DFT results

At the rev-vdW-DF2 level, Nb3ReSe8 in #8 shows an average distance between Nb and its 6 nearest neighbours of 2.596 Å.
At the r2SCAN level, orthorhombic NbW$_3$C$_4$ in Fmm2 shows an average distance between Nb and its 6 nearest neighbours of 2.241 Å.
At the r²SCAN+D3(BJ) level, Ta3NbS8 in Imm2 shows an average distance between Nb and its 6 nearest neighbours of 2.472 Å.
According to r2SCAN, monoclinic TaNb$_3$Se$_3$S$_3$ in Pm has an average distance between Nb and its 6 nearest neighbours of 2.612 Å and an average distance between Ta and its 6 nearest neighbours of 2.580 Å.